crystal, case, method, remark, result
"initially bare Si(100), with buckled dimers (p(2×2)), after adsorbing 10.2 I per nm²", "reaction 1/2 I2(g) → I(surface), 1.18 nm² cell", RPBE//r²SCAN+rVV10, "r2SCAN+rVV10 missed its lab check on metals; a rebuilt layer, which a real surface needn't reach", "integral reaction energy at this coverage, averaged from zero coverage -0.75 eV; avg. reaction energy, initial coverage 8.5 nm⁻², final coverage as stated -0.17 eV"
"initially bare tetragonal SrTiO3(001), SrO-ended, after replacing 0.8 O per nm² by S", "reaction O(surface) + 1/2 S2(g) → S(surface) + 1/2 O2(g), 1.21 nm² cell", rev-vdW-DF2//r²SCAN+rVV10, not checked against measurements, "integral reaction energy at this coverage, averaged from zero coverage 0.44 eV"